## FeCoNi3 [I4mm], (100) surface, 4.9 Å film
HSE06 results
remark: doubtful: the cells may be in different spin or electronic states, so their differences needn't come from the stated change
N(E) within ~0.2 eV of E_F: 0.279 states/eV per atom
spin polarization ratio near the Fermi energy: -10.64 %

## (001)-oriented Co₅Ir₂ surface [C2/m], film thickness 16.8 Å
MACE-MPA-0 (machine-learned potential) results
surface energy: 2.5 J m-2